Calculated properties

HSE06 hybrid DFT gives FePt4(100) surface in I4/m, #87 (film thickness 6.1 Å) a net magnetization of 1.05 μ_B/atom.
GGA-PBEsol gives F6K2Rh in P-3m1, #164 a net magnetization of 0.11 μ_B/atom.
HSE06 hybrid DFT gives Pd3V(111) surface in Pm-3m, #221 (film thickness 8.9 Å) a net magnetization of 0.57 μ_B/atom.
GGA-PBEsol gives Al3Co2Fe(110) surface in P4/mmm, #123 (film thickness 8.0 Å) a net magnetization of 0.29 μ_B/atom.
mTASK predicts that H6K2Mn in Fm-3m, #225 has a net magnetization of 0.33 μ_B/atom.
r2SCAN+rVV10 predicts that Fe4Pt3Co in P-1 has a net magnetization of 1.93 μ_B/atom.
GGA-PBEsol gives a (010)-cut slab of B4Mn (ca. 11 Å thick, outermost boron exchanged for aluminum) (remark: doubtful) a net magnetization of 0.01 μ_B/atom.
HSE06 hybrid DFT gives an atomically thin sheet of MnSe4Sn in P2/m, #10 (2-layer slab) a net magnetization of 0.50 μ_B/atom.